Simulation summary

## zinc-blende SiGe (space group F-43m), Cu on Si's site, an ordered alloy, charge 0, spin 1/2, about Cs symmetry, nucleus: Cu with 4 Ge at 2.33 to 2.39 Å, part of the defect, 2.39 Å from the atom with the most spin
DFT-HSE06 results
remark: not the lowest state that a search found; not HSE06's ground state; probably depends on the cell's size; a mean over unlike nuclei or directions; sensitive to the k-mesh
Voronoi spin population of the atom: 0.160 electrons
s-projected spin magnetization within the atom's PAW sphere: -0.002 electrons
atomic p spin population ρ_p (PAW sphere): 0.028 electrons
d-projected spin magnetization within the atom's PAW sphere: 0.051 electrons

## Br atom elimination from SbBr2 upon gas-phase electron capture to leave the SbBr⁻ anion
CCSD(T)//ωB97X-D3(BJ) results
remark: not checked against measurements
thermochemical threshold at 0 K: 0.99 eV

## In-Ga-Zn oxide (amorphous, 1:4:1 metal atomic ratio), O atom (bonded to 4 Ga; 3.47 Å from the defect) at an O vacancy holding two H (charge +2; as one H on metal and a hydroxyl; the missing O was bonded to 3 Ga; nearest metals Ga at 1.8 Å, Ga at 2.4 Å, Ga at 2.8 Å, Ga at 2.9 Å and Ga at 3.1 Å)
HSE06 on r2SCAN geometries results
remark: such values missed their lab check; a learned potential made the glass
C_Q (e²qQ/h) of ¹⁷O: 3.30 MHz

## interstitial H in a non-crystalline In-Ga-Zn mixed oxide (In:Ga:Zn = 1:2:1 by moles of metal), charge -1, H coordinated by Zn at 1.67 Å and Ga at 1.86 Å, nearest-neighbour O of H at 2.47 Å
DFT-r2SCAN results
remark: a learned potential made the glass; this method's wavenumbers just missed their lab check
highest H vibrational frequency in the harmonic approximation: 1477 1/cm
net Bader charge of H: -0.48 e

## the gas-phase reaction Ru(iPr-amd)2(CO)2 + H2 → RuH(iPr-amd)(CO)2 + HiPr-amd, iPr-amd: N,N'-diisopropylacetamidinato
transition-state theory on ωB97M(2)//PBE0-D3(BJ) results
remark: not checked against measurements; oxidative addition wasn't searched
log10 of the pseudo-first-order rate constant in s⁻¹ at 100 Pa of co-reactant and 200 °C: -10.4
log10 of the pseudo-first-order rate constant in s⁻¹ at 100 Pa of co-reactant and 300 °C: -7.8
log10 of the pseudo-first-order rate constant in s⁻¹ at 100 Pa of co-reactant and 400 °C: -6.0

## 4H-SiC (space group P63mc), O on C's site, in its lowest form at each charge
DD-r2SCAN results
remark: not checked against measurements
lowest eigenvalue of the elastic dipole tensor in charge state 0 (positive for lattice expansion): -9.0 eV
second-largest principal component of the elastic dipole tensor for charge state 0 (positive if the defect expands the lattice): 3.0 eV
largest principal value of the elastic dipole tensor in charge state 0 (positive for lattice expansion): 17.5 eV

## m-hafnia, V_O-V_O associate, charge -3, spin 1/2, on the O site with 4 Hf at a mean 2.20 Å and the O site with 4 Hf at a mean 2.20 Å, about Ci symmetry, nucleus: O with 3 Hf at 2.03 to 2.15 Å, 3.58 Å from the atom with the most spin, mean of 2 alike
r2SCAN on HSE06 geometries results
¹⁷O C_Q: -0.68 MHz
Voronoi spin population of the atom: 0.013 electrons

## OH/NH-covered β-Si3N4(0001), with 6.0 OH nm⁻² and 6.0 NH nm⁻², reaction O-[C4H12NSi]* + Ru(EtCp)2 → O-Ru(EtCp)* + [C4H12NSi]EtCp (Ru(EtCp)2 = bis(ethylcyclopentadienyl)ruthenium) at a full inhibitor layer of bis(dimethylamino)dimethylsilane (bound by SiMe2(NMe2)2 + H* → SiC4H12N* + C2H7N; 2.0 per nm²), 10 Pa gas pressure, 1.50 nm² cell
transition-state theory on HSE06-D3(BJ)//r2SCAN+rVV10 results
remark: not checked against measurements; from a constrained structure, not a true saddle; the slab has a lower form; with estimated vibrations
log10 of the first-order rate constant for reaction of the adsorbed species, in s⁻¹, at 250 °C: -71.6

## gas-phase dissociation SiMe2(OiPr)⁺ → SiMe(OiPr) + CH3⁺
ωB97M-V//ωB97X-D3(BJ) results
remark: not checked against measurements
dissociation energy (T = 0 K): 6.13 eV

## the gas-phase reaction CuCp(NMe3) → CuCp + NMe3
a collision-limit estimate on r2SCAN-D4//PBE0-D3(BJ) results
remark: not checked against measurements
upper bound on log10(k∞/s⁻¹) at 200 °C: -1.7
upper bound on log10(k∞/s⁻¹) at 300 °C: 1.6
upper bound on log10(k∞/s⁻¹) at 400 °C: 3.9

## Zr–O bond cleavage in Zr(OH)2F-OZr(OH)3 (a cluster model of ZrO2) by HF2⁻ in aqueous solution, pathway with the entering group first bound to the metal, at 1 M etchant with 3 more explicit waters
PBE0-D3(BJ)/SMD//B3LYP-D4 results
remark: this method missed its lab check; the metal has fewer neighbors than in many solids, so may react far more easily than its film; the metal may hold too few waters; ωB97M-V's barriers on metals are below measured ones; forms with a further bridge, which can be much lower, were left out
overall free-energy barrier ΔG‡ (25 °C, largest climb from the reactants or any earlier minimum): 51.3 kJ/mol
common logarithm of the transition-state theory (TST) rate per bond per second in 1 molar etchant at 25 °C: 3.8

## interstitial H in a non-crystalline In-Ga-Zn mixed oxide (In:Ga:Zn = 4:2:3 by moles of metal), sample #1 (168 atoms), Fermi level at the CBM, relative to ½H2
DFT-r2SCAN results
remark: a learned potential made the glass; not checked against measurements
formation energy of the most favorable site in the +1 charge state: -1.40 eV
formation energy E_f at the most favorable site for charge -1, with the -1 state restricted to the hydride: 1.00 eV

## B2H6 on an amorphous Al2O3 film surface with [OH] = 7.2 nm⁻², coverage 0.90 per nm², reacted: 1 of its B on 1 O, rearranged, and in the adsorbate 1 B-H bond opened
HSE06-D3//r2SCAN+rVV10 results
remark: not checked against measurements; one small patch, and a learned potential made the glass; the surface is metastable, as it has a lower form; other products may be lower
adsorption energy with surface reaction, referenced to the gas-phase molecule (exothermic negative): -0.98 eV

## Mg2Cu (space group Fddd, orthorhombic), (001) top surface, current along [110], single crystal, fully diffuse surfaces, axes chosen so that a < b < c
r2SCAN + a Boltzmann size-effect model results
remark: not checked against measurements; its bulk resistivity comes from a calculation that missed its lab check
ρ_film (5 nm, 295 K): 18.1 uOhm cm
ρ_film (10 nm, 295 K): 12.7 uOhm cm
ρ_film (20 nm, 295 K): 9.57 uOhm cm

## Cl substituting for Si at the coincidence interface of Si-terminated NiSi2(111) with Ti-terminated TiN(111), substituting for Si 0.5 Å from the interface plane, one solute atom per 0.88 nm², matched at 7:12 surface cells, rotated by 10.9°, TiN strained by -2.8% and -2.8%
DFT-r2SCAN results
remark: not checked against measurements; an idealized interface, with no sites tried inside the TiN
E_seg relative to a substitutional site in bulk NiSi2 (negative if bound): -1.53 eV

## pristine am-InGaZnO4 surface, C atom (in C9H17N2Zr; bonded to 3 H and N; one of 4 alike) of reacted ZrCp(NMe2)3 (split into C9H17N2Zr (on O and Zn) and C2H6N (on Ga)), at a coverage of 0.86/nm²
HSE06 ΔSCF on r2SCAN+rVV10 geometries results
remark: not checked against measurements; one small patch, and a learned potential made the glass; other products may be lower
C 1s CLS w.r.t. C coordinated to 3 H and 1 N in the free CpZr(NMe2)3 molecule: 0.76 eV